C at the asymmetric 35.4° grain boundary (1 -4 1)/(-11 -4 5) (Σ27) in bcc Mo (lowest arrangement found, 1.58 solute atoms per nm²) was studied in DFT (PBEsol) (remark: not checked against measurements; the solute changed the boundary's structure), where its average E_seg per solute atom with respect to the preferred site in bulk Mo, negative if bound equals -2.84 eV.